intermetallic Sc2Zr2Ag (I4/mmm)
functional: SevenNet-l3i5 (machine-learned potential)
Voigt–Reuss–Hill shear modulus: 19.74 GPa
isotropic Young's modulus in the Voigt–Reuss–Hill (VRH) scheme: 53.68 GPa
elastic modulus C11: 85.13 GPa
elastic modulus C12: 55.44 GPa
elastic modulus C13: 52.57 GPa
elastic modulus C33: 82.31 GPa

Hf4SnS7Se3 (P3m1), neutral Hf vacancy (site 4 of 4), vs. pure elements, 45 atoms/cell
functional: r2SCAN
remark: doubtful: it includes the strain energy of another functional's geometry
formation enthalpy: 8.30 eV

ullmannite-type IrSbSe (P213), (001) surface, 12.4 Å film
functional: vdW-DF-cx
conduction band minimum below the vacuum level: 4.61 eV

Hf3Zr3IrSb2 (P31m), Mn substituting for Zr, 1 in 9
functional: r²SCAN+rVV10
remark: doubtful: it includes the strain energy of another functional's geometry
ΔE_sub: 1.67 eV

monoclinic Ga2S3 (Cc), Ge substituting for S (site 1 of 3), 1 in 24
functional: PBEsol
remark: doubtful: two programs disagree under PBEsol
calculated gap between the highest occupied and lowest unoccupied levels: 0.596 eV

Rb4AuI2Cl (P2/m), S substituting for Cl, 1 out of 4
functional: r2SCAN
net spin magnetisation per cell: 1 Bohr magnetons
maximum site-projected spin moment: 0.885 Bohr magnetons

cobalt aluminum germanide Co2AlGe2 (P-3m1), (0001) face, 14.1 Å slab
functional: v2-sregTM
work function φ: 4.85 eV

barium iron hydride BaFe2H6 (P6/mmm), (10-11) face, 9.2 Å slab
functional: r²SCAN+rVV10
net spin moment: 0.59 μB per atom

(100) GaAl2PSb2 surface (Imm2), 10.5 Å slab
functional: MS1
ionisation energy: 5.23 eV

AcGaF6 (R-3m), (11-20) surface, 7.1 Å film
functional: r²SCAN+D4
conduction band minimum below the vacuum level: 2.40 eV

ordered Hf0.75Zr0.25S0.5Se1.5 (Pm), two-dimensional structure, 2 layers thick
functional: PET-MAD-S 1.6+D3(BJ) (machine-learned potential)
cleavage energy: 0.34 J m-2

MoAl4 (I4/m), (110) surface, 9.3 Å film
functional: HSE06
near-Fermi-level density of states (DOS, window half-width ≈ 0.2 eV): 0.446 states/eV per atom

ordered ZnS0.75Te0.25 (Cm)
functional: N12
optical absorption threshold at 10 per micron: 3.232 eV
reflectance R at λ = 589 nm: 22.22 %
index of refraction at 589 nm: 2.783
589 nm extinction coefficient: 0.042
index of refraction at 193 nm: 1.981
193 nm extinction coefficient: 2.445

Sr2AlGeBi (P21/m)
functional: HSEsol
calculated band gap: 0.00 eV

ordered Ag2Al0.5Ga0.5BS4 (C2)
functional: HSE06
calculated band gap: 2.99 eV

(100) ordered In0.6Al0.4Sb surface (I-4m2), 9.0 Å slab
functional: HSE12s
remark: doubtful: it includes the strain energy of another functional's geometry
surface formation energy: 0.50 J m-2

monoclinic Cu2SiS3, In substituting for Si, 1 out of 6
functional: SOGGA
remark: doubtful: it includes the strain energy of another functional's geometry
ΔE_sub: 0.65 eV

Y2MnSe3S (R-3m)
functional: r2SCAN
remark: doubtful: it includes the strain energy of another functional's geometry
mixing energy relative to Y2MnS4 and Y2MnSe4 in the Fd-3m structure: 3.924 meV per atom

B-V2O5 (C2/c), N substituting for O (site 1 of 3), 10% N
functional: HSE12
net spin magnetisation per cell: 1 Bohr magnetons
maximum site-projected spin moment: 0.787 Bohr magnetons

intermetallic ZrPd3 (Pm-3m), neutral Pd antisite on the Zr site, simulation box of 32 atoms
functional: PBEsol
remark: doubtful: the average over energy may be far from the value at the Fermi level itself, and can even change the other way
near-Fermi-level density of states (DOS, window half-width ≈ 0.4 eV): 0.317 states/eV per atom

ordered Cd0.2Zn0.8S0.8Se0.2 (I-4m2), P substituting for Se, 1 out of 5
functional: HSE06
remark: doubtful: it includes the strain energy of another functional's geometry
ΔE_sub: 2.84 eV

(11-20) intermetallic Nb2Ru surface (P-3m1), 6.7 Å slab
functional: HSE06
work function φ: 4.55 eV

iridium palladium silicide IrPdSi2 (Pmc21), (110) face, 9.0 Å slab
functional: PBEsol
near-Fermi-level density of states (DOS, window half-width ≈ 0.2 eV): 0.405 states/eV per atom

barium gold vanadium selenide BaAu2VSe4 (I222), (010) face, 7.8 Å slab
functional: PBEsol
near-Fermi-level density of states (DOS, window half-width ≈ 0.2 eV): 0.388 states/eV per atom
electron spin polarization in an energy window around EF: 99.96 %
maximum site-projected spin moment: 1.047 Bohr magnetons

RaMnSbF (P4/nmm)
functional: r2SCAN
remark: not the ground state; doubtful
average volume per atom: 26.7 Å³ per atom

tin platinum oxide SnPt2O6 (C2/m), two-dimensional structure, 1L nanosheet
functional: HISS+SOC
ionisation energy: 9.00 eV

iron monoboride (Cmcm), Co substituting for Fe, 1 out of 12
functional: MS0
remark: doubtful: it includes the strain energy of another functional's geometry
ΔE_sub: 0.07 eV

ordered NbW1.5Mo0.5C3 (Pmm2), neutral W vacancy (site 3 of 3), vs. pure elements, 48 atoms/cell
functional: PBEsol
formation enthalpy: 5.89 eV

BiIn3Sb2Te9 (Cm)
functional: BEEF-vdW
remark: doubtful: the gap is so narrow that the bands may be crossed or inverted
calculated minimum direct band gap: 0.300 eV

zircon-type LuVO4 (I41/amd), Ir substituting for V, 1 in 6
functional: optB88-vdW
remark: doubtful: it includes the strain energy of another functional's geometry
ΔE_sub: 8.63 eV

K4ZnCdPbSn (Cm)
functional: HSE12s
remark: doubtful: it includes the strain energy of another functional's geometry
mixing energy relative to K4Zn2PbSn and K4Cd2PbSn in the Amm2 structure: 0.075 meV per atom

Ta3TeI7 (P63mc), Br substituting for I (site 2 of 3), 1 in 28
functional: rVV10
ΔE_sub: -0.48 eV